formula  space group  system  theory  remark  result
ScAgGa  Immm  -  r2SCAN+D3(BJ)-ATM  -  formation energy -0.45 eV/atom
BiSb₃Se₄Te₂  Cm  two-dimensional crystal, 1L nanosheet  HSE06@PBE  -  ionization energy 5.83 eV
(1 1 0) CoNiCu₃Al₅ surface  P4mm  d_slab = 6.2 Å  HSE06  doubtful: it includes the strain energy of another functional's geometry  surface energy 1.34 J/m2
AuCrTe2  R-3m  (11-20) surface, 7.9 Å film  r2SCAN  -  work function 5.15 eV
Ga₂AlInP₃As  Cm  -  PBEsol  -  volume 22.0 Å³/atom
IrRh3Co4Al8  P4/mmm  -  r2SCAN  doubtful  net magnetic moment 0.06 μB/atom
CaLaAsSe  R3m  (11-20) surface, 12.8 Å film  PBEsol  -  electron affinity 3.22 eV
K₂AlF₆  -  film, in (101̄0) orientation,, with a thickness of about 10 Å, orientation given in the ordered crystal's own axes  PBEsol  -  work function 7.43 eV
MgSnCoF6  P312  (11-20) surface, 5.3 Å film  HSE06  -  ionization energy 7.50 eV
(1 0 0) Mg₄CuIn surface  C2/c  d_slab = 7.6 Å  r2SCAN+SOC  doubtful: it includes the strain energy of another functional's geometry  surface energy 0.92 J/m2
TiAuCuIn  F-43m  (110) surface, 9.0 Å film  r2SCAN  -  mean distance to the nearest neighbour 2.684 Å; distance between the film's outermost nuclei 7.630 Å; shortest distance between two atoms 2.588 Å
Ga₃NPSb  Imm2  -  PBEsol  without LO-TO splitting  highest zone-center phonon frequency 418 cm-1